{"compound": "gaseous GeH2(SiH3)", "system": "name: dihydrido(silyl)germanium", "method": "binary-encounter-Bethe (BEB) theory on G0W0 levels//ωB97X-D3(BJ)", "remark": "not checked against measurements", "peak position of the electron-impact ionization cross section [eV]": 55}
{"compound": "gaseous CH2(SiCl3)2", "system": "name: bis(trichlorosilyl)methane", "method": "binary-encounter-Bethe (BEB) theory on G0W0 levels//ωB97X-D3(BJ)", "remark": "not checked against measurements", "peak position of the electron-impact ionization cross section [eV]": 69}
{"compound": "gaseous AlHMe2", "system": "name: hydridodimethylaluminium (DMAH)", "method": "binary-encounter-Bethe (BEB) theory on G0W0 levels//ωB97X-D3(BJ)", "remark": "not checked against measurements", "peak position of the electron-impact ionization cross section [eV]": 64}
{"compound": "gaseous Be(OH)2", "system": "name: dihydroxoberyllium", "method": "binary-encounter-Bethe (BEB) theory on G0W0 levels//ωB97X-D3(BJ)", "remark": "not checked against measurements", "peak position of the electron-impact ionization cross section [eV]": 88}